Calculated properties

Crystal & Space group & System & Theory & Remark & Result & observed \\
\hline
Al₂As₃Ga₂Sb(11-20) surface & R3m, No. 160 & thickness t = 10.2 Å & DFT (PBEsol) & - & surface energy 0.67 J/m2 & - \\
Ge₈Mo₃Ti & Pm, No. 6 & - & DFT (PBEsol) & - & DOS within ~0.4 eV of E_F 0.366 states/eV per atom & - \\
wurtzite SnC & P63mc & (10-10) surface, 6.1 Å film, hydrogen-capped & PW91 & - & ionization energy 4.61 eV & - \\
Ge₂SiSn & R3m, No. 160 & neutral Sn monovacancy, 28 atoms/cell & DFT-LDA & - & DOS within ~0.4 eV of E_F 0.254 states/eV per atom & - \\
NbW₂ & Cmmm, No. 65 & - & RPBE & - & DOS within ~0.2 eV of E_F 0.451 states/eV per atom & - \\
MnCoPtNi & Pmm2 & (110) surface, 8.5 Å film & DFT (PBEsol) & - & DOS within ~0.2 eV of E_F 1.123 states/eV per atom; near-E_F spin polarization -34.86 %; maximum atom-resolved spin moment 3.574 μB & - \\
Ge₄SeTe₃ & - & sheet & DFT (PBE) & - & average nearest-neighbor distance 2.656 Å; vertical distance between the top and bottom atoms 3.082 Å; a-axis length 8.364 Å; lattice parameter b 8.707 Å; average distance from Se to its 3 nearest neighbors 2.607 Å; average distance from Te to its 3 nearest neighbors 2.835 Å & - \\
GeP₃(10-11) surface & R-3m, No. 166 & thickness t = 10.3 Å & DFT (PBE) & - & work function Φ 4.42 eV & - \\
CuI & P3m1, No. 156 & sheet, 1 ML & r²SCAN+D3(BJ) & - & calculated E_gap 2.61 eV & bulk CuI (F-43m): band gap 3.0 eV (approximate) \\
rock-salt CGe(0 0 1) surface & - & thickness t = 8.7 Å & MACE-MPA-0 (machine-learned potential) & - & surface energy 0.42 J/m2 & - \\
BSbO4 & I41/amd & Mo substituting for Sb, 25% Mo & r2SCAN meta-GGA & doubtful & maximum atom-resolved spin moment 0.595 μB & - \\
β1-Ni₃Si(1 1 1) surface & - & thickness t = 8.1 Å & DFT-LDA & - & DOS within ~0.2 eV of E_F 1.028 states/eV per atom & - \\
hcp Cd & - & substitutional In dopant, 1-in-36 replacement & WC & doubtful: it includes the strain energy of another functional's geometry & substitution energy E_sub 0.31 eV & - \\
AlBr₃ & C2/m, No. 12 & sheet, layer count 2 & PBE+D3(BJ) & - & ionization energy 6.95 eV & - \\
La₂O₃ & P6/mmm, No. 191 & neutral La monovacancy, +2% biaxial strain in the (0001) plane, 30-atom supercell & DFT (PBEsol) & - & mean outward displacement of first-shell atoms from the defect site 0.206 Å; max. displacement of host atoms 0.400 Å & - \\
AsCd₂Cl(11-20) surface & P3m1, No. 156 & thickness t = 9.0 Å & DFT (PBE) & - & calculated direct band gap 0.785 eV & - \\
C₃GeSi₄ & P6₃mc, No. 186 & neutral Si antisite on the C site, 32-atom supercell, elemental reference states & PET-OMat-S (machine-learned potential) & - & ΔE_f 1.73 eV & - \\
Co₃Ti & - & (111) film, roughly 8 Å in thickness, outermost Co sites occupied by Pt & DFT-LDA & - & work function Φ 5.64 eV & - \\
AgAs₂Mn₂Pd(0 0 1) surface & P-4m2, No. 115 & thickness t = 6.5 Å & DFT (PBEsol) & not the ground state & surface energy 0.72 J/m2 & - \\
fcc Ru(1 1 1) surface & - & thickness t = 4.3 Å & DFT (PBE) & - & work function Φ 5.10 eV & Ru (P63/mmc): work function 4.73 eV (contact potential difference) \\
GeSi₁₄Sn & Cm, No. 8 & neutral Si monovacancy (site 5 of 10), 32 atoms/cell & PBEsol0 & doubtful: the step to a band edge, which was taken from another method's bands, may not hold here & calculated energy of the lowest unoccupied state relative to the highest occupied state 0.000 eV & - \\
FeB-type TiSi & Pnma & (001) surface, 5.0 Å film & BLYP & - & DOS within ~0.2 eV of E_F 1.234 states/eV per atom & - \\
Al₂SeTe & R3m, No. 160 & sheet, layer count 3 & r²SCAN+rVV10 & doubtful & CBM depth below vacuum 3.67 eV & - \\
Mo₂S₃Se & Pmn2₁, No. 31 & neutral S monovacancy (site 3 of 3), 24-atom supercell, elemental reference states & MACE-MPA-0+D3(BJ) (machine-learned potential) & - & ΔE_f 3.15 eV & - \\
Al₂Ga₃InN₆ & P31m, No. 157 & - & DFT (PBEsol) & - & one-third of the trace of the high-frequency dielectric tensor 5.725; long-wavelength refractive index n_∞ averaged over polarisation directions 2.393; Δn (n_e − n_o) 0.029 & - \\
AlBIn₂N₄ & Cm, No. 8 & - & DFT (PBE) & - & mean atomic volume 11.7 Å3/atom & - \\
Mo₃Se₈W & - & sheet & DFT-LDA & - & CBM depth below vacuum 3.99 eV & - \\
α-CdSO4 & Pmn21 & Cu substituting for Cd, 1 in 4 & r2SCAN meta-GGA & doubtful: it includes the strain energy of another functional's geometry & substitution energy E_sub 2.59 eV & - \\
Sr2MnO4 & - & (001) film, about 12 Å thick, with Ba for the outermost Sr & DFT (PBE) & - & average nearest-neighbor distance 2.130 Å; vertical distance between the top and bottom atoms 10.23 Å; minimum distance d_min from a substitution site to any atom in the rest of the slab 2.713 Å & - \\
C₂O₄Pb & P-1, No. 2 & - & HSE06@PBE & - & calculated width of the largest electronic gap close to E_F 4.102 eV; calculated energy of the lowest unoccupied state relative to the highest occupied state 4.102 eV & - \\
BiO₆Ru₂Ti & R3, No. 146 & - & WC & - & maximum atom-resolved spin moment 0.452 μB & - \\
Ga₂InSb₃ & I-4m2, No. 119 & neutral Sb monovacancy (next to 4 Ga), 30-atom supercell, elemental reference states & r2SCAN meta-GGA & doubtful: it includes the strain energy of another functional's geometry & ΔE_f 3.50 eV & - \\